Calculated properties

crystal & space group & expt. & method & shear modulus G [GPa] & Young's modulus (Y) [GPa] & Poisson coefficient & density ρ [g/cc] & bulk modulus (K) [GPa] & universal anisotropy factor AU \\
\hline
Mn3Co3Si2 & R3m & - & r2SCAN & 112 & 275 & 0.22 & 7.37 & 166 & 0.63 \\
Na2B2O4(OH)4·6H2O & P-1 & density 1.7 g/cm³ & r²SCAN+rVV10 & 12.6 & 33.6 & 0.33 & 1.84 & 31.7 & 0.73 \\